bare monoclinic HfO2(001), etch step Br2(g) → Br (on 1 Hf and 1 O) + Br (on 2 Hf), with the surface's Hf-O formed, and Hf-O parted (Br2 breaking its Br-Br bond), 1.06 nm² cell
functional: r2SCAN+rVV10
remark: the saddle covers only a later part of the step; the surface is metastable, as it has a lower form
Bader charge on the reacting Hf atom in the transition state: 2.65 e
Bader charge on the reacting O atom in the transition state: -1.03 e